First-principles data

[DFT (r2SCAN)] BIn3P4 [P-4m2]: formation energy = -0.09 eV/atom
[hybrid DFT (HSE06)] Sc2TiTe4 [Cmmm]: formation energy = -1.25 eV/atom
[DFT (r2SCAN)] Ti4SnN2O [P-6m2]: formation energy = -1.73 eV/atom
[RPA@r2SCAN] magnesium metastannate [P21/m]: formation energy = -2.16 eV/atom
[DFT (r2SCAN)] Co2GeLaSi [I4mm]: formation energy = -0.59 eV/atom
[DFT (r2SCAN)] AuBS2 [I-42d]: formation energy = -0.15 eV/atom
[DFT (r2SCAN)] aluminium arsenate [I41/amd]: formation energy = -1.95 eV/atom; vs measured: AlAsO4 (P3121): formation enthalpy = -1431.1 kJ/mol (298.15 K)
[optB88-vdW] Al5As3N2 [R3m]: formation energy = -0.65 eV/atom
[DFT-LDA] ordered Hf0.75Ti0.25Se1.25Te0.75 [P3m1] (remark: doubtful: it includes the strain energy of another functional's geometry): formation energy = -1.08 eV/atom
[HSE06+D3(BJ)] ScSnTe3 [P-31m]: formation energy = -0.78 eV/atom
[SCAN] ClH2I3Lu2 [P3m1] (remark: doubtful: it includes the strain energy of another functional's geometry): formation energy = -1.48 eV/atom
[rev-vdW-DF2] AlAuTa2 [Cmm2] (remark: doubtful: it includes the strain energy of another functional's geometry): formation energy = -0.18 eV/atom
[PET-MAD-S 1.6 (machine-learned potential)] ordered In0.5Al0.5BSbP [Pmm2]: formation energy = 0.09 eV/atom
[rVV10] SnTe6Ti2 [C2/m]: formation energy = -0.44 eV/atom
[hybrid DFT (HSE06)] AlGa2PSb2 [I-4m2] (remark: doubtful: it includes the strain energy of another functional's geometry): formation energy = -0.28 eV/atom
[hybrid DFT (HSE06)] GeTaV [P-62m] (remark: doubtful: it includes the strain energy of another functional's geometry): formation energy = -0.57 eV/atom
[TM] La3S3Se2TeTl3 [Cm]: formation energy = -1.45 eV/atom
[DFT-LDA] CaCl6RbSb [P312] (remark: doubtful: it relaxed to a cell whose proportions differ from the given one's by over 8%): formation energy = -1.94 eV/atom
[DFT (r2SCAN)] ordered ZnCuAs0.75P0.25 [I4mm]: formation energy = -0.06 eV/atom
[DFT (r2SCAN)] half-Heusler BiFeNb [F-43m]: formation energy = 0.16 eV/atom
[DFT (r2SCAN)] AsB4P2Sb [Pmm2] (remark: doubtful: it includes the strain energy of another functional's geometry): formation energy = -0.10 eV/atom
[r2SCAN+SOC] F6PdTl2 [Fm-3m]: formation energy = -1.76 eV/atom
[DFT (r2SCAN)] ordered Ba1.5Sr0.5ZnS3 [Cm]: formation energy = -1.77 eV/atom
[DFT-LDA] ordered Nb3Te0.5Se0.5 [Pm-3]: formation energy = -0.23 eV/atom
[DFT (r2SCAN)] AgCuIn2Se4 [I-42m]: formation energy = -0.54 eV/atom
[DFT (r2SCAN)] W2CrFe [Fm-3m]: formation energy = 0.22 eV/atom
[DFT-LDA] As5Ga5InSb [P3m1]: formation energy = -0.23 eV/atom
[DFT (PBEsol)] ordered TiPtSn0.25Si0.75 [I-42m]: formation energy = -0.94 eV/atom
[optB86b-vdW] AlCo2CuPt2 [P4mm] (remark: doubtful: it includes the strain energy of another functional's geometry): formation energy = -0.18 eV/atom
[DFT (PBEsol)] HgIn2PbCl4 [C2/m]: formation energy = -0.83 eV/atom
[GAM] AlCsTe2 [C2/c] (remark: doubtful: it includes the strain energy of another functional's geometry): formation energy = -0.50 eV/atom
[GAM] ordered MgSe0.25Te0.75 [Cmmm]: formation energy = -0.35 eV/atom